Computed values

Y6ZnSi2S14 (P3) by r²SCAN shifted to the HSE06 gap => direct absorption edge (α = 1 μm⁻¹) 3.39 eV, calculated onset–gap separation (E_onset − E_gap) 0.30 eV, direct absorption edge (α = 10 μm⁻¹) 3.74 eV, direct absorption coefficient at 589 nm 0.00 per μm, theoretical maximum power conversion efficiency of a 0.5 μm thick solar cell from direct absorption 2.0 %